Simulation summary

- amorphous In-Ga oxide (In:Ga = 3:1), nearest metal to an H on metal at an O vacancy holding one H (charge +1): LAK ΔSCF on r2SCAN geometries (remark: not checked against measurements; a learned potential made the glass; some sites include a lasting rearrangement of the glass) dispersion (1 s.d.) of indium 3d core-level shifts among the 14 such sites occupied by indium 0.20 eV
- amorphous In-Ga-Zn oxide (In:Ga:Zn = 2:1:2), metal atom (of those within 4 Å) whose 1s level changes most at interstitial H (charge +1): r2SCAN ΔSCF (remark: not checked against measurements; a learned potential made the glass; some sites include a lasting rearrangement of the glass) dispersion (1 s.d.) of indium 3d core-level shifts among the 12 such sites occupied by indium 0.24 eV